With DFT-PBEsol, we obtain for an AlN(101̄0) slab (thickness t = 8.1 Å) a conduction band minimum below the vacuum level of 3.16 eV. Experiment gives AlN (wurtzite, P63mc) an electron affinity of 1.9 eV (298 K).